Computed values

We ran r²SCAN+SOC on tetragonal rhodium silicide (Rh3Si) (I4/mcm) and found that its density of states within about 0.2 eV of the Fermi level is 0.813 states/eV per atom.